Computed values

HSE06 gives a lithium dopant on a zinc site in MnSe$_{4}$SnZn [Imma, orthorhombic] (1-in-4 replacement) a total spin moment m$_{s}$ of the cell of 18.51 Bohr magnetons and a max. atomic spin moment m$_{s}$ of 4.491 Bohr magnetons.
LDA predicts that Ti2WCo3AlGe2 [Pm] (remark: doubtful: it includes the strain energy of another functional's geometry) has an energy relative to the composition-weighted average of Ti$_{2}$WCo$_{3}$Ge$_{3}$ and Ti$_{2}$WCo$_{3}$Al$_{3}$ in their Amm2 forms of 20.39 meV atom⁻¹.
r²SCAN gives the (110) AlIrMgRh surface [F$\bar{4}$3m, cubic] (slab thickness = 4.3 Å) an E$_{surf}$ of 2.09 J m-2.
HSE06 gives the (100) C$_{5}$Ta$_{4}$W surface [C2/m, monoclinic] (slab thickness = 4.5 Å) a calculated electronic band gap of 0.00 eV.
r²SCAN predicts that the (100) surface of HfTa4C5 [I4/m] (10.6 Å film) (remark: doubtful) has a work function Φ of 3.73 eV.
SevenNet-0 (machine-learned potential) gives As$_{4}$In$_{5}$P [Imm2, orthorhombic] (remark: without LO-TO splitting) a highest phonon wavenumber at q = 0 (without LO–TO splitting) of 288 1/cm.
PET-OMat-S (machine-learned potential) gives a neutral Si vacancy (site 6 of 6) in SnSi3C2Ge2 [P3m1] (48-atom cell, from the pure elements) a formation energy of 1.59 eV.
RPA@r2SCAN gives Ga$_{2}$NNi$_{6}$ [Fm$\bar{3}$m, cubic] a ΔH$_{f}$ of -0.21 eV/atom.
PBEsol gives the (100) Ni$_{5}$Pd$_{7}$ surface [C2/m, monoclinic] (slab thickness = 10.9 Å) a net magnetization of 0.50 Bohr magnetons per atom.
r²SCAN predicts that a zinc dopant on a nickel site in NiPPt$_{5}$ [P4/mmm, tetragonal] (1-in-4 replacement) (remark: doubtful: the cells may be in different spin or electronic states, so their differences needn't come from the stated change) has a total spin moment m$_{s}$ of the cell of 5.617 Bohr magnetons.
r²SCAN predicts that a manganese dopant on a molybdenum site in cubic perovskite BaMoO$_{3}$ [Pm$\bar{3}$m, cubic] (1-in-8 replacement) (remark: doubtful) has a spin polarization around the Fermi energy of -2.65 %.
HSE06 predicts that a neutral Te vacancy (3-fold site) in Al2Te3 [I41md] (40-atom cell) has a calculated largest energy gap near the Fermi level of 1.585 eV and a calculated electronic gap between occupied and empty levels of 1.585 eV. Measurements on undoped Al2Te3 (phase not stated) find a band gap of 2.5 eV.
WC predicts that the (101) As$_{2}$Co$_{2}$La surface [I4/mmm, tetragonal] (slab thickness = 11.2 Å) has a work function Φ of 4.40 eV.
r2SCAN+D3(BJ) predicts that a two-dimensional structure of BiIn$_{2}$Sb$_{3}$Te$_{9}$ [Cm, monoclinic] (2 layers thick) has an E$_{vac}$ − E$_{CBM}$ of 4.84 eV.
PET-MAD-S 1.6 (machine-learned potential) gives a neutral Al vacancy (13-fold site) in Rh3Al4 [R-3m] (28-atom cell, Rh-rich) a formation energy of 1.52 eV.
r2SCAN+SOC predicts that the (11$\bar{2}$0) As$_{3}$BGa$_{4}$Sb$_{2}$ surface [R3m, rhombohedral] (slab thickness = 4.0 Å) has an E$_{surf}$ of 0.50 J m-2.